Q: What does HSE06 give for In2Al3As4Bi (space group R3m)?
A: The calculated smallest direct gap is 0.365 eV.

Task: estimate the MACE-MPA-0 (machine-learned potential) result for Ni4GeSi (space group P4/mmm, #123) (remark: doubtful: it relaxed to a cell whose proportions differ from the given one's by over 8%).
Answer: lowest optical phonon at the zone centre (negative if imaginary) 108.8 cm⁻¹

Task: estimate the vdW-DF result for RbCdP (space group P63/mmc, #194).
Answer: volume 32.5 Å³/atom

Task: estimate the HSE06 result for Ti2TaW3 (space group P3m1, #156).
Answer: density of states within about 0.2 eV of the Fermi level 0.639 states/eV per atom

Q: What does PET-OMAD-S (machine-learned potential) give for CaAuAs (space group P-6m2, #187)?
A: The bulk modulus is 66 GPa.

Q: What does WC give for Nb3CrC4 (space group Pm-3m)?
A: The density of states within about 0.2 eV of the Fermi level is 0.335 states/eV per atom, the spin polarisation near the Fermi level is -1.76 % and the largest spin moment on one atom is 2.200 μB.

Q: What does r²SCAN give for H4PbNCl3 (space group R3, #146) (at 4 gigapascals)?
A: The volume is 17.5 Å³/atom.

Q: What does PET-MAD-S 1.6 (machine-learned potential) give for Sc5Al3N8 (space group P4mm, #99)?
A: The energy of formation is -1.84 eV/atom.

Q: What does OFR2 give for Zr3Sb2 (space group R-3m, #166)?
A: The volume is 24.5 Å³/atom.

Q: What does r²SCAN give for Mg2La4TlGaN2 (space group I4/mmm, #139)?
A: The energy of formation is -0.84 eV/atom.

Q: What does PBEsol give for Zn2SeTe (space group P3m1) (at 2 GPa) (remark: without LO-TO splitting)?
A: The top optical phonon is 240 cm-1.

Task: estimate the PBEsol result for La2Ag3Cu (space group Cm, #8).
Answer: phonon-limited resistivity at 300 K 42.5 μΩ cm